Computed values

At the DFT (r2SCAN) level, Sc4C2Sb in Cmcm shows a Sc–C nearest-neighbor distance of 2.26 angstrom and a Sc–Sb nearest-neighbor distance of 2.88 angstrom. At the DFT (r2SCAN) level, Mo2CrB2 in Immm shows a d_NN(B–B) of 1.81 angstrom, a Cr–B nearest-neighbor distance of 2.13 angstrom and a Mo–B nearest-neighbor distance of 2.32 angstrom.